Within DFT-PBEsol, GaAu₂Gd₂Sb (P6̄m2, #187) is found to have a net moment of 2.36 μB per atom.
Within DFT-PBE, PdCo5 (P-6m2) (+1.2% biaxial strain in the (11-20) plane) is found to have a theoretical band gap of 0.00 eV.
Within DFT-r2SCAN, In2GeSiO7 (Cm) (+1.5% biaxial strain in the (001) plane) is found to have a mean electron mass of 0.32 electron masses.
2H-molybdenum ditelluride (P6₃/mmc, #194) (+2% biaxial strain in the (0001) plane) was studied in DFT (LDA), where its lowest optical phonon at the zone centre (negative if imaginary) equals 25.49 cm⁻¹.
Within DFT-PBE, NbVN₂ (P3m1, #156) (at 1.5 GPa) is found to have a change in volume of -0.673 %.
Pt2Mo-type Ni₂V (Immm, #71) (at 4.5 GPa) was studied in DFT-PBE, where its longest distance from Ni to its first shell of neighbours equals 2.537 Å and its change in volume equals -2.039 %.
ordered W₀.₅Mo₀.₅O₃ (Fm3̄m, #225) (+2.4% biaxial strain in the (001) plane) was studied in DFT-PBE, where its energy relative to the unstrained cell equals 23.02 meV/atom and its mean in-plane stress, positive in tension equals 11.82 GPa.
A 2D form of ordered Zr₀.₅Ti₀.₅SeTe was studied in DFT-PBEsol, where its theoretical band gap equals 0.00 eV.
Within DFT-PBE, Al₂In₄N₃P₃ (Cm, #8) (+4.5% shear strain between [010] and [100]) is found to have a density of states within about 0.4 eV of the Fermi level of 0.106 states/eV per atom, an energy relative to the unstrained cell of 3.989 meV/atom and a shear stress of 1.510 GPa.
Within DFT-PBE, La2ZnTi3O10 (I-4m2) (+0.5% biaxial strain in the (001) plane) is found to have a volume of 12.7 Å³ per atom.
Within HSE06@PBE, In₂O₃ (indium(III) oxide) (Pbcn, #60) is found to have a theoretical band gap of 2.42 eV. Measurements on In2O3 (bixbyite) find a band gap of 2.7 eV (approximate, at zone centre, ARPES).
Within MEAM (force field), MnNi4 (R-3m) is found to have a lowest optical phonon at the zone centre (negative if imaginary) of 88.02 cm⁻¹.
Within DFT-r2SCAN, niggliite (SnPt) is found to have a density of states within about 0.2 eV of the Fermi level of 0.349 states/eV per atom and a mean Fermi velocity of 10.16 10⁵ m/s.
Within DFT-PBEsol, LiRbS (P4/nmm, #129) is found to have an energy of formation of -1.24 eV per atom.
Within MACE-MPA-0 (machine-learned potential), ZrHf₂Ba₃O₉ (P3̄m1, #164) (remark: without LO-TO splitting) is found to have a top optical phonon of 746 cm⁻¹.
YSc2InN4 (P1) was studied in DFT-PBE (remark: doubtful: it includes the strain energy of another functional's geometry), where its energy of formation equals -1.25 eV per atom.
NiPt₃ (Pm3̄m, #221) (on the lattice of Fe3Ni) was studied in DFT-PBEsol, where its net moment equals 0.14 μB per atom.
Within revPBE, V3Ga2N (P4132) is found to have a density of states within about 0.4 eV of the Fermi level of 0.621 states/eV per atom.
ordered Hf₀.₅Ti₀.₅N (P4/mmm, #123) (-0.8% uniaxial strain along [110]) was studied in DFT-PBEsol, where its mean transverse strain equals 0.118 %.
Mn₆Mg₃Ge₅ (P6₃/m, #176) was studied in DFT-PBE, where its net moment equals 1.29 μB per atom.
Within PBE+D3, Ga₃Te₄ (Fd3̄m, #227) is found to have an energy of formation of -0.18 eV per atom.
NbScH₂ (Pmmm, #47) was studied in PET-MAD-S 1.6 (machine-learned potential), where its energy of formation equals -0.36 eV per atom.
Within PBE+D3(BJ), Ca2SiO4 (P21/c) is found to have an energy of formation of -3.13 eV per atom. In experiments on it, the formation enthalpy is -538 kcal/mol (β, single crystal, 298 K).
Ge₃CoP₃ (P2₁, #4) was studied in DFT-PBE, where its lattice constant a equals 6.117 Å, its lattice constant b equals 5.894 Å, its lattice constant c equals 13.18 Å and its β of the conventional cell equals 90.20 °.